Computed values

Boltzmann transport with scattering in proportion to the density of states (r²SCAN's bands fitted to HSE06's, with spin-orbit coupling) predicts that Cu2Al2SeS3 [C2] (temperature: 900, bands: hse06, doping: 19) has a Seebeck coefficient α at 900 K for 10¹⁹ cm⁻³ electron doping with relaxation time τ ∝ 1/DOS of -231 uV/K and a p-type Seebeck coefficient S (10¹⁹ cm⁻³, 900 K, DOS-proportional scattering) of 436 uV/K.